Ti<sub>6</sub>C<sub>3</sub>S<sub>2</sub> (C2/m), (100) in-plane biaxial strain of +2% by MACE-MPA-0 (machine-learned potential) -> volume 13.5 Å³ per atom
Sr6IrO (P-31m), -0.8% uniaxial strain along [0001] by vdW-DF2 -> volume 39.4 Å³ per atom
ordered Hg<sub>0.5</sub>Zn<sub>0.5</sub>S<sub>0.75</sub>Se<sub>0.25</sub> (R3m) by HSE06 -> volume 23.7 Å³ per atom
Ru<sub>4</sub>W<sub>4</sub>Ta (I4/mmm) by r2SCAN -> volume 15.4 Å³ per atom
BiSbSeTe2 (C2), at 1 GPa by r2SCAN+D3(BJ) -> volume 31.0 Å³ per atom
ZrTaNb (P3m1), -1.2% biaxial strain in the (0001) plane by PBEsol -> volume 18.6 Å³ per atom
Mo<sub>2</sub>PtSi<sub>2</sub> (C2/m) by PET-OMat-S (machine-learned potential) -> volume 14.8 Å³ per atom
L12-ordered Cu<sub>3</sub>Ag by HSE12s -> volume 13.7 Å³ per atom